Calculated properties

According to PET-OMat-S (machine-learned potential), W3MoGeSi7 in Imm2 has a min. optical phonon freq. at Γ (imag. as negative) of 145.9 1/cm.